[PBEsol] a single W adatom at a B step (with a triangular microfacet) of Ag(111) (remark: the same calculation in r2SCAN+rVV10 missed its lab check on barriers; the adatom is metastable, as it's lower once it enters or rearranges the surface; it may sink or react before it hops): upper-terrace diffusion barrier (hopping) = 0.018 eV, step-edge diffusion barrier (hopping along the step's foot) = 0.387 eV, step-edge crossing barrier for a downward hop, referenced to the adatom at the upper edge = 0.603 eV, EES (hopping), descent saddle relative to terrace saddle = 0.579 eV, step-down diffusion barrier via atomic exchange, relative to the upper-edge site = 0.000 eV, ESB for descent by exchange (descent transition state relative to terrace transition state) = -0.024 eV
[r2SCAN-D4 on a saddle from the learned potential OrbMol-v2] vapor-phase oxidative addition (OA) step Pt(CH3)2 + PH3 → PtH(CH3)2(PH2) (remark: not checked against measurements; DFT didn't confirm this saddle; strong spin-orbit coupling is left out): saddle-point electronic energy relative to the reactant asymptote on the singlet PES (step 2 of 2) = -30.6 kJ/mol